Simulation summary

With ωB97X-D3(BJ), we obtain for the reactant complex of the gas-phase reaction HN(CH3)2 + Si(NH2)(OSiH3)3 → NH3 + Si(OSiH3)3(N(CH3)2) (singlet; second reactant: a molecular model of an amino group on oxide; surface modeled: silicon oxynitride) a H–N distance (bond broken in the reaction) of 1.01 Å, a Mayer bond order for the hydrogen–nitrogen bond that undergoes cleavage in the reaction of 0.95, a Si–N distance (bond broken in the reaction) of 1.71 Å, a Mayer bond order for the silicon–nitrogen bond that undergoes cleavage in the reaction of 1.29, a separation of the hydrogen and nitrogen atoms between which the reaction forms a bond of 2.42 Å and a hydrogen-nitrogen bond order from Mayer analysis for the bond that the reaction forms of 0.00.